First-principles data

Compound; Symmetry; Case; Method; Remark; Result
elemental ruthenium; P63/mmc; interstitial nitrogen atom paired with a substitutional sulfur atom on the ruthenium site, 96-site supercell, pair separation 4.33 Å, 1 common host neighbor, N coordinated by 5 Ru; r²SCAN; -; "relaxation volume change ΔV_rel on pairing -0.7 Å³; max. displacement of a matrix atom 0.65 angstrom; Bader charge on N -1.02 e; shortest N-Ru interatomic distance 1.89 angstrom; Bader charge on S -0.56 e; shortest S-Ru interatomic distance 2.36 angstrom"
one Ar atom on free-standing graphene with a four-atom hole (one C and its three neighbours); -; at the penetration transition state; r2SCAN+rVV10; -; "sheet deformation energy 1.01 eV; total spin magnetic moment 2 μB"
gallium monophosphide; F-43m; Si on Ga's site at the P core of the perfect 60° dislocation, Burgers vector 1/2⟨110⟩, line along ⟨110⟩, glide plane (111), core structure: glide set, with a 5/7 ring and a single period, one defect per 15.4 Å of line; HSE06 on r2SCAN geometries; "the same calculation in r2SCAN missed its lab check in Si; includes the potential of a charged line, which depends on the cell"; defect–dislocation interaction energy at defect charge q = +1, with attraction counted as positive 0.64 eV
H3PO4-promoted Si–O bond cleavage by water in the hafnium silicate cluster SiF3-OHf(OH)3 in aqueous solution; -; microsolvated by 3 extra waters, 1 mol/L etchant, associative route, not the most favorable path found; LC-ωPBE-D3(BJ)/SMD//B3LYP-D4; "this method missed its lab check; rough, as a constrained structure stands in for a saddle; the metal has fewer neighbors than in many solids, so may react far more easily than its film; the metal may hold too few waters; forms with a further bridge, which can be much lower, were left out"; overall free-energy barrier ΔG‡ (25 °C, largest climb from the reactants or any earlier minimum) 54.4 kJ mol⁻¹
breaking of the In-N bond in a cluster model of InN, InCl2(H2O)-NHIn(OH)2(H2O), on reaction with H3PO4 in the aqueous phase; -; 3 additional explicit water molecules, 1 M etchant, pathway in which the metal first binds the incoming group; PBE0-D3(BJ)/SMD//B3LYP-D4; "this method missed its lab check; the change with temperature is unreliable; the metal has fewer neighbors than in many solids, so may react far more easily than its film; the metal may hold too few waters; ωB97M-V's barriers on metals are below measured ones; forms with a further bridge, which can be much lower, were left out"; "common logarithm of the transition-state theory (TST) rate per bond per second in 1 molar etchant at 80 °C 2.9; common logarithm of the transition-state theory (TST) rate per bond per second in 1 molar etchant at 160 °C 4.9"
In-Ga-Zn oxide (amorphous, 2:3:1 metal atomic ratio); -; "Ga atom (bonded to 5 O; 3.58 Å from the defect) at interstitial H (charge -1; as H on metal; nearest metals Zn at 1.6 Å, Zn at 1.8 Å, In at 2.6 Å, Ga at 3.1 Å and Ga at 3.4 Å)"; r²SCAN; "such values missed their lab check; a learned potential made the glass; usually not the lowest form at this charge; includes a lasting rearrangement of the glass"; "⁷¹Ga quadrupole coupling constant (C_Q) 16.0 MHz; quadrupole asymmetry parameter η 0.57"
H interstitial defect near the SiO2–GaN(1-100) interface; -; 3.3 Å from interface 1 in a-SiO2, bonded to 1 O for q = +1 and to 1 Si for q = -1; HSE06; "one site in one model; its depth differs with its charge; this method missed its lab check"; disproportionation energy U_eff for 2 D^q → D^(q+1) + D^(q−1), q = 0 -3.12 eV
cubic yttrium sesquioxide; -; Ca(Y)-H(i), lowest-energy configuration for each charge state; HSE06; not checked against measurements; "relaxation volume in charge state 0 4.4 Å³; biaxial strain coefficient of the defect formation energy ((001) plane, tensile positive), lowest value over all orientations, charge state 0 -64 meV/%; upper bound over defect orientations of the formation energy change per unit tensile biaxial strain in the (001) plane, defect charge 0 -12 meV/%; strain derivative of the defect formation energy for uniaxial stress along [110] (tensile strain positive), charge state 0, minimum over defect orientations -38 meV/%; highest slope of formation energy vs. tensile strain among defect orientations, uniaxial stress along [110], charge 0 0 meV/%"
production of CF3⁻ plus Se(CF3) by dissociative attachment of a free electron to vapor-phase Se(CF3)2; -; -; CCSD(T)//ωB97X-D3(BJ); not checked against measurements; thermochemical threshold at 0 K 0.93 eV
hafnium(III) nitride; Fm-3m; gallium diffusion by exchange with a vacancy, Hf-substitutional, in a pair with V_Hf, rich limits at Δμi = 0 or zero vacancy formation energy, whichever is reached first, without other compounds; r²SCAN; "this method missed its lab check; diffusion in real samples may be far faster"; "Q with thermal equilibrium vacancies (Hf-rich limit) 4.03 eV; Q with thermal equilibrium vacancies (N-rich limit) 3.15 eV"
amorphous oxide of In and Ga in the atomic ratio 2:1; -; "Ga atom (bonded to 5 O; 2.50 Å from the defect) at two interstitial H from a split H2 (charge 0; as one H on metal and a hydroxyl; the metals nearest to either H are In at 1.7 Å, Ga at 2.5 Å, In at 2.7 Å, In at 2.8 Å and In at 3.0 Å)"; HSE06 on r2SCAN geometries; "such values missed their lab check; a learned potential made the glass"; ⁷¹Ga quadrupole coupling constant (C_Q) 19.2 MHz
Pt(CH3)3Cp adsorbed on Si-terminated PtSi(011) (axes b < a < c) precovered with 3.8 N(CH3)2 per nm²; -; 1.58 nm² cell; r2SCAN+rVV10//rev-vdW-DF2; "the same calculation in rev-vdW-DF2 missed its lab check on clean surfaces; it binds differently on the clean surface"; change in adsorption energy relative to the clean surface (positive = weaker binding) 0.46 eV
N substituting for O near the a-Al2O3/a-InGa3Zn2O8 interface; -; layer: amorphous InGa3Zn2O8, distance from interface 1: 2.5 Å, bonded atoms: 2 Ga + 2 Zn; TASK; "one site in one model; includes a wider rearrangement of the stack; the same calculation in HSE06 missed its lab check"; disproportionation energy U_eff for 2 D^q → D^(q+1) + D^(q−1), q = 0 0.10 eV
amorphous oxide of In and Zn in the atomic ratio 2:1; -; "In atom (bonded to 5 O; to 6 O without the defect; 2.38 Å from the defect) at an O vacancy (charge +2; the missing O was bonded to 4 In; nearest metals In at 2.4 Å, In at 2.4 Å, In at 2.7 Å, In at 2.9 Å and Zn at 3.6 Å)"; r²SCAN; "such values missed their lab check, which had only other elements; a learned potential made the glass"; "nuclear quadrupole interaction constant C_Q(¹¹⁵In) 314 MHz; quadrupole asymmetry parameter η 0.08"
the aqueous oxidation of the Si-Si bond of SiF-Si at a corner of a ten-atom cage cut from silicon and capped with H, as on a (111) face (a cluster model of silicon) by H2O2 with HF; -; 3 further explicit waters, etchant at 1 mol/L, its parts already together, multistep oxidation; ωB97M-V/SMD//B3LYP-D4; this method missed its lab check; "gas-phase ΔEel part of the activation Gibbs energy at 25 °C 23.3 kJ mol⁻¹; continuum solvation contribution to the Gibbs energy of activation at 25 °C 3.6 kJ mol⁻¹; ZPE part of the Gibbs barrier (25 °C) -0.1 kJ mol⁻¹; thermal enthalpy part of the Gibbs energy barrier at 25 °C -1.2 kJ mol⁻¹; entropic barrier −TΔS‡ at 25 °C 59.1 kJ mol⁻¹"
BP (space group F-43m) doped with C to 2.7×10²¹ cm⁻³ (6.25% substitution of P); -; periodically doped with neutral impurities, r2SCAN cell parameters from before doping, excluding SOC; TASK on r2SCAN geometries; not checked against measurements; εv − εF for the undoped host with a jellium background at matched hole concentration 0.622 eV